First-principles data

Within harmonic transition-state theory on r2SCAN+rVV10//rev-vdW-DF2, the reaction HCOOH* → HCO* + OH* on Mo(110) precovered with 10.7 F per nm² (1.12 nm² cell) (remark: the same calculation in rev-vdW-DF2 missed its lab check on clean surfaces' barriers; the layer rearranges into a higher form than its reference, and a lower one may exist; the layer has a lower arrangement that the search missed; the barrier may be too high, as the path starts above the reactants' lowest state) is found to have a 200 °C forward rate constant, log10(k/s⁻¹) of 7.9, a 300 °C forward rate constant, log10(k/s⁻¹) of 8.8, a 400 °C forward rate constant, log10(k/s⁻¹) of 9.5 and a common logarithm of the rate constant of the back reaction in s⁻¹ per site, at 300 °C and unit coverages of -6.6.
the reaction IrCp(CO)* → Ir(CO)* + (Cp)* on Ir(211) was studied in harmonic transition-state theory on rev-vdW-DF2 (remark: this method missed its lab check on barriers; no saddle, as the path falls straight to the products), where its 200 °C forward rate constant, log10(k/s⁻¹) equals 9.4, its 300 °C forward rate constant, log10(k/s⁻¹) equals 10.0, its 400 °C forward rate constant, log10(k/s⁻¹) equals 10.5 and its common logarithm of the rate constant of the back reaction in s⁻¹ per site, at 300 °C and unit coverages equals 5.8.
Within harmonic transition-state theory on optB88-vdW//rev-vdW-DF2, decomposition of adsorbed CH2CCH to adsorbed CH2C and adsorbed CH on the Ru(0001) surface (remark: the same calculation in rev-vdW-DF2 missed its lab check on barriers) is found to have a 200 °C forward rate constant, log10(k/s⁻¹) of 5.0, a 300 °C forward rate constant, log10(k/s⁻¹) of 6.4, a 400 °C forward rate constant, log10(k/s⁻¹) of 7.4 and a common logarithm of the rate constant of the back reaction in s⁻¹ per site, at 300 °C and unit coverages of 1.5.